DFT results

- initially bare W(110), then modified (added F: 7.1 per nm²), recoil ejection of WF from the surface, kick along the outward normal to the group WF as a whole with ligands that it shared with its neighbours, which has 10 W-W, 1 W-F and 1 F-W bonds to the surface and whose W lies 1.55 Å below the highest atom, 0.85 nm² cell at 0 K, one trajectory after a recoil of 11.99 eV: r²SCAN molecular dynamics upward displacement of the WF after 180.44 fs 3.51 angstrom, upward displacement of the WF after 249.09 fs 4.00 angstrom